First-principles data

At the EV93 level, HfZr₂TiN₄ (P-6m2) shows a density of states N(E) averaged over approximately E_F ± 0.2 eV of 0.297 states/eV per atom.
At the PBEsol level, the neutral point defect Al(As) (site 2 of 3) in Al₆PAs₅ (Cm) (36-site supercell) shows an average outward relaxation of the first-neighbor shell around the defect of 0.096 Å and a greatest distance moved by any host atom of 0.148 Å.